Calculated properties

GaAs was studied in GW (G₀W₀@PBEsol), where its theoretical Eg equals 1.16 eV. Experiment gives GaAs (F-43m) a band gap of 1.4 eV (cubic, 298 K).
Within DFT (LDA), BeCdSSe (space group #156) is found to have an average electron effective mass of 0.19 m_0.